1. Ta<sub>2</sub>Mo (P-3m1, No. 164): BEEF-vdW bulk modulus K 214 GPa
2. CsGeH<sub>3</sub> (R3m, No. 160): GGA-PBEsol ΔH<sub>f</sub> -0.2 eV/atom
3. Zn<sub>2</sub>AlBiO<sub>6</sub> (R3, No. 146): MACE-MPA-0 (machine-learned potential) ΔH<sub>f</sub> -1.7 eV/atom
4. NaBiHf<sub>2</sub>O<sub>6</sub> (Imm2, No. 44): GGA-PBEsol (remark: without LO-TO splitting) highest Γ-point phonon frequency 785 cm-1
5. ScInN<sub>2</sub> (Pmm2, No. 25): r2SCAN meta-GGA atomic volume 12 Å³ per atom
6. KNa<sub>2</sub>BP<sub>2</sub> (I4/mmm, No. 139): GGA-PBEsol (remark: without LO-TO splitting) highest Γ-point phonon frequency 1139 cm-1
7. stannite copper manganese tin selenide, -1% biaxial strain in the (001) plane: HSE06 hybrid DFT total magnetic moment per atom 0.6 μB/atom
8. Ta<sub>3</sub>W<sub>4</sub>Nb (Pmm2, No. 25): GGA-PBEsol atomic volume 17 Å³ per atom
9. Hg<sub>7</sub>S<sub>4</sub>Se<sub>3</sub> (R3m, No. 160): HSE06 hybrid DFT calculated bandgap 0.0 eV
10. AlGa<sub>2</sub>PSb<sub>2</sub> (Cm, No. 8): r2SCAN meta-GGA a 7.259 angstrom, lattice parameter b 4.194 angstrom, c 10.30 angstrom, crystal density 4.669 g/cm^3, average nearest-neighbor distance 2.510 angstrom, average distance between Al and its 4 nearest neighbours 2.623 angstrom
11. ZrCo<sub>3</sub>Si<sub>2</sub> (P6/mmm, No. 191): HISS N(E) within ~0.2 eV of E<sub>F</sub> 0.262 states/eV per atom
12. PrCoCuB<sub>2</sub> (F222, No. 22): SCAN+rVV10 total magnetic moment per atom 0.6 μB/atom
13. TiPt2Cu (I4/mmm): PET-OMAD-S (machine-learned potential) bulk modulus K 211 GPa
14. Mg2YSi2 (I4/mmm): r2SCAN meta-GGA a 4.180 angstrom, c 11.51 angstrom, crystal density 3.197 g/cm^3, average nearest-neighbor distance 2.652 angstrom
15. coesite (silicon dioxide), +1% biaxial strain in the (010) plane, other dimensions held: GGA-PBEsol wavenumber of the lowest-lying optical phonon at the Brillouin zone centre (negative if imaginary) 71.67 cm-1, ⟨ε<sub>∞</sub>⟩ 2.664, orientationally averaged refractive index in the long-wavelength limit 1.632; vs experiment: unstrained SiO2 (amorphous): electronic permittivity = 2.1; unstrained SiO2 (coesite, C2/c): refractive index = 1.59 (mean of principal indices)
16. MgCdHg<sub>4</sub>Te<sub>6</sub> (P3m1, No. 156): PET-OMat-S (machine-learned potential) atomic volume 36 Å³ per atom